{"formula": "PtSe₂ monolayer on a polar CuBiP₂Se₆ monolayer", "case": "√3×√3 supercell stacked on 1×1 with a 30° rotation, lattice mismatch taken up by the polar layer, whose dipole points towards the PtSe₂ on its side with Cu", "xc": "optB86b-vdW", "remark": "not checked against measurements; sensitive to the choice of valence shells", "interlayer E_bind [meV Å⁻²]": 22.30, "vertical distance between the nearest atomic planes of adjacent layers [angstrom]": 3.030}
{"formula": "bilayer of MoSiGeN4 (N-Si-N-Mo-N-Ge-N from the bottom) on MoSi2N4 sliding from AbBcBbA BaAcAaB to AbBcBbA CbBaBbC stacking", "case": "sites labeled bottom to top, uppercase for anions and lowercase for cations, strained to the same lattice parameter", "xc": "optB86b-vdW", "remark": "not checked against measurements; this method probably binds layers somewhat too strongly", "interlayer binding energy (in AbBcBbA BaAcAaB stacking) [meV/Å²]": 29.61, "sliding barrier (out of AbBcBbA BaAcAaB stacking) [meV per unit cell]": 42.82, "sliding barrier per area (out of AbBcBbA BaAcAaB stacking) [meV/Å²]": 5.771, "sliding barrier (out of AbBcBbA CbBaBbC stacking) [meV per unit cell]": 0.56}
{"formula": "bilayer of GaSe-type GaInS2 (S-Ga-In-S from the bottom) on ZrS2 sliding from AbC AbbA to AbC BccB stacking", "case": "sites labeled bottom to top, uppercase for anions and lowercase for cations, strained to the same lattice parameter", "xc": "optB86b-vdW", "remark": "not checked against measurements; this method probably binds layers somewhat too strongly", "interlayer binding energy (in AbC AbbA stacking) [meV/Å²]": 20.65, "E_barrier for interlayer sliding out of AbC AbbA stacking [meV per unit cell]": 24.53, "areal sliding barrier from AbC AbbA stacking [meV Å⁻²]": 2.082, "ΔE_slide out of AbC BccB stacking [meV per unit cell]": 7.13}
{"formula": "5-layer stack of H-MoTe2 in AbA CaC BcB CaC AbA stacking", "case": "stacking sequence read from the bottom up, capital letters denote anions", "xc": "optB86b-vdW", "remark": "not checked against measurements; sensitive to the choice of valence shells", "layer-layer binding energy per vdW interface [meV Å⁻²]": 24.93}
{"formula": "6-layer stack of BN in Ab Bc Ca Ab Ca Bc stacking", "case": "stacking sequence read from the bottom up, capital letters denote anions", "xc": "LDA", "remark": "not checked against measurements; the LDA lacks long-range dispersion", "layer-layer binding energy per vdW interface [meV Å⁻²]": 10.27}
{"formula": "a 5-layer stack of WS2 in AbA BcB CbC AcA CaC stacking", "case": "sites lettered from the bottom, anions in capitals", "xc": "optB86b-vdW", "remark": "not checked against measurements; this method probably binds layers somewhat too strongly", "layer-layer binding energy per vdW interface [meV Å⁻²]": 25.26}
{"formula": "parallel CdCl₂ (top)/SnSe₂ (bottom) bilayer along the AbC AbC → AbC BcA sliding path", "case": "sites labeled bottom to top, uppercase for anions and lowercase for cations, strained to the same lattice parameter", "xc": "optB86b-vdW", "remark": "not checked against measurements; sensitive to the choice of valence shells", "interlayer binding energy in AbC AbC stacking [meV Å⁻²]": 16.71, "interlayer slip barrier from AbC AbC stacking [meV per unit cell]": 15.47, "ΔE_b/A for sliding out of AbC AbC stacking [meV Å⁻²]": 1.220, "sliding activation energy out of AbC BcA stacking [meV per unit cell]": 11.48, "theoretical interlayer shear strength, sliding out of AbC AbC stacking [MPa]": 264}
{"formula": "antiparallel bilayer HfS₂ sliding from AbC AcB to AbC BaC stacking", "case": "strain: +2% biaxial, stacking order: bottom → top, anions: uppercase", "xc": "rev-vdW-DF2", "remark": "not checked against measurements; this method probably binds layers somewhat too strongly", "interlayer E_bind [meV Å⁻²]": 17.03, "sliding activation barrier E_a [meV per unit cell]": 12.27, "energy barrier per unit area for interlayer sliding [meV Å⁻²]": 1.041}
{"formula": "H-MoTe₂ (one layer) over a polar α-In₂Se₃-prototype Ga₂S₃ monolayer", "case": "1×1 on 1×1 cells, the polar layer strained to fit, the polar layer's dipole away from H-MoTe2, which lies on its sixfold side", "xc": "optB86b-vdW", "remark": "not checked against measurements; sensitive to the choice of valence shells", "interlayer E_bind [meV Å⁻²]": 23.96, "vertical distance between the nearest atomic planes of adjacent layers [angstrom]": 3.210}
{"formula": "bilayer of GaSe-type Ga2SSe (S-Ga-Ga-Se from the bottom) on GaSe-type Ga2SSe (Se-Ga-Ga-S from the bottom) sliding from AbbA BaaB to AbbA CbbC stacking", "case": "stacking sequence read from the bottom up, capital letters denote anions", "xc": "LDA", "remark": "not checked against measurements; the LDA lacks long-range dispersion", "interlayer binding energy (in AbbA CbbC stacking) [meV/Å²]": 8.65}
{"formula": "AbbA/CaaC/AccA-stacked 3-layer InSe", "case": "stacking sequence read from the bottom up, capital letters denote anions", "xc": "rev-vdW-DF2", "remark": "not checked against measurements; sensitive to the choice of valence shells", "layer-layer binding energy per vdW interface [meV Å⁻²]": 15.68}
{"formula": "bilayer of GaSe-type Ga2SeTe (Se-Ga-Ga-Te from the bottom) on GaSe-type Ga2SeTe (Te-Ga-Ga-Se from the bottom) sliding from AbbA BaaB to AbbA CbbC stacking", "case": "stacking sequence read from the bottom up, capital letters denote anions", "xc": "LDA", "remark": "not checked against measurements; the LDA lacks long-range dispersion", "interlayer binding energy (in AbbA CbbC stacking) [meV/Å²]": 10.28}
{"formula": "bilayer of GaSe-type GaInSe2 (Se-In-Ga-Se from the bottom) on ZrSe2 sliding from AbC AbbA to AbC BccB stacking", "case": "sites labeled bottom to top, uppercase for anions and lowercase for cations, strained to the same lattice parameter", "xc": "rev-vdW-DF2", "remark": "not checked against measurements; sensitive to the choice of valence shells", "interlayer binding energy (in AbC AbbA stacking) [meV/Å²]": 18.18, "E_barrier for interlayer sliding out of AbC AbbA stacking [meV per unit cell]": 24.35, "areal sliding barrier from AbC AbbA stacking [meV Å⁻²]": 1.913, "ΔE_slide out of AbC BccB stacking [meV per unit cell]": 6.84, "peak interlayer shear stress (out of AbC AbbA stacking) [MPa]": 376}
{"formula": "ZrSSe on ZrS₂ with the S plane at the interface (S-Zr-Se upward), sliding from AbC AbC to AbC BcA stacking", "case": "sites labeled bottom to top, uppercase for anions and lowercase for cations, strained to the same lattice parameter", "xc": "LDA", "remark": "not checked against measurements; the LDA lacks long-range dispersion", "interlayer binding energy in AbC AbC stacking [meV Å⁻²]": 12.68}
{"formula": "4L GaS (AbbA BccB CaaC AccA stacking)", "case": "stacking sequence read from the bottom up, capital letters denote anions", "xc": "r²SCAN+rVV10", "remark": "not checked against measurements", "layer-layer binding energy per vdW interface [meV Å⁻²]": 15.58, "potential step ΔV (upper minus lower vacuum) [mV]": -20.8, "out-of-plane 2D polarisation (positive upwards) [pC/m]": -0.184}
{"formula": "SnS₂ monolayer on a polar CuBiP₂S₆ monolayer", "case": "√3×√3 supercell stacked on 1×1 with a 30° rotation, lattice mismatch taken up by the polar layer, whose dipole points away from the SnS₂ on its side without Cu", "xc": "optB86b-vdW", "remark": "not checked against measurements; this method probably binds layers somewhat too strongly", "interlayer E_bind [meV Å⁻²]": 19.23}